At the r²SCAN level, the nearest metal to an H on metal at interstitial H (charge -1) in amorphous InGaZnO4 (cooled at 3 K/ps) (remark: such values missed their lab check; a learned potential made the glass; some sites include a lasting rearrangement of the glass; most sites probably have a lower form) shows an average absolute value of e²qQ/h (C_Q) for ⁷¹Ga at 7 such sites occupied by gallium of 14.1 MHz, a lowest gallium-71 quadrupolar coupling magnitude C_Q across 7 sites where the atom is gallium of 7.1 MHz, an upper end of the range of unsigned ⁷¹Ga quadrupole couplings C_Q at 7 such gallium sites of 26.9 MHz and a 1σ dispersion of the absolute quadrupole coupling constant C_Q of gallium-71 over 7 sites occupied by gallium of 7.2 MHz.